First-principles data

compound; space group; theory; result
MnGeO; Imm2; DFT (r2SCAN); average volume per atom 14.2 Å^3/atom
TiOSCl₆; P-1; r2SCAN+U+rVV10; "size of the O NMR quadrupolar coupling CQ 7.57 MHz; O NQR frequency ν_NQR (highest line) 2.26 MHz; Vzz(S) -18.4 ×10²¹ V/m²; EFG asymmetry parameter η at the S site 0.06; size of the S NMR quadrupolar coupling CQ 30.9 MHz; S NQR frequency ν_NQR (highest line) 15.4 MHz"